DFT results

| crystal | system | method | remark | reaction threshold energy from thermochemistry at 0 K [eV] |
|---|---|---|---|---|
| electron-induced dipolar dissociation of gaseous BHF into H⁻ and BF⁺ | - | CCSD(T)//ωB97X-D3(BJ) | not checked against measurements | 12.34 |
| gas-phase dissociative electron attachment e⁻ + P(OEt)3 → P(OEt)2⁻ + OEt | - | ωB97M-V//ωB97X-D3(BJ) | not checked against measurements; a structure keeps a stray imaginary mode | 3.33 |
| the gas-phase dissociative electron attachment e⁻ + VO(OMe) → V(OMe) + O⁻ | - | PBE0-D3(BJ)//ωB97X-D3(BJ) | not checked against measurements | 4.81 |
| the gas-phase dissociative electron attachment e⁻ + TaH5 → TaH4⁻ + H | - | PBE0-D3(BJ)//ωB97X-D3(BJ) | not checked against measurements | 1.30 |
| the gas-phase dissociative electron attachment e⁻ + H2S → SH⁻ + H | - | CCSD(T)//ωB97X-D3(BJ) | not checked against measurements | 1.59 |
| gas-phase dissociative ionization e⁻ + HfCl3(NHtBu) → HfCl2(NHtBu) + Cl⁺ + 2 e⁻ | - | B2GP-PLYP-D3(BJ)//ωB97X-D3(BJ) | not checked against measurements | 18.25 |
| electron-induced dipolar dissociation of gaseous AuF₂ into F⁻ and AuF⁺ | - | B2GP-PLYP-D3(BJ)//ωB97X-D3(BJ) | not checked against measurements; an electronic state is unsure | 10.57 |
| gas-phase dissociative electron attachment e⁻ + FeMe → Fe⁻ + CH3 | - | PBE0-D3(BJ)//ωB97X-D3(BJ) | not checked against measurements | 1.70 |
| gas-phase dissociative electron attachment e⁻ + SnCl2(OiPr) → SnCl2 + OiPr⁻ | - | PBE0-D3(BJ)//ωB97X-D3(BJ) | not checked against measurements | -0.28 |
| capture of a free electron by vapor-phase AsCl₂(NCO) with dissociation to AsCl₂⁻ + NCO | - | CCSD(T)//ωB97X-D3(BJ) | not checked against measurements; a ground state's spin is unsure | 1.50 |
| gas-phase dissociative ionization e⁻ + Cu(acac)(CO) → Cu(CO) + acac⁺ (rearranged) + 2 e⁻ | acac: acetylacetonato | r²SCAN-D4//ωB97X-D3(BJ) | not checked against measurements | 13.02 |
| electron-induced cleavage of a free CoI(CO) molecule into neutral CoI, the CO⁺ fragment ion and 2 outgoing electrons | - | CCSD(T)//ωB97X-D3(BJ) | not checked against measurements | 15.88 |
| electron-attachment-induced fragmentation of vapor-phase PtOCl₂ into PtCl₂⁻ and neutral O | - | PBE0-D3(BJ)//ωB97X-D3(BJ) | not checked against measurements; a ground state's spin is unsure | -0.89 |
| gas-phase dissociative electron attachment e⁻ + Zr(MeCp)2Me → Zr(MeCp)Me + MeCp⁻ | - | B2GP-PLYP-D3(BJ)//ωB97X-D3(BJ) | not checked against measurements | 3.23 |
| ion-pair process e⁻ + Rh(CO)₂ → [Rh(CO)]⁻ + [CO]⁺ + e⁻ (gas phase) | - | CCSD(T)//ωB97X-D3(BJ) | not checked against measurements | 14.01 |
| gas-phase dissociative electron attachment e⁻ + SiH(OMe) → Si(OMe)⁻ + H | - | CCSD(T)//ωB97X-D3(BJ) | not checked against measurements | 2.72 |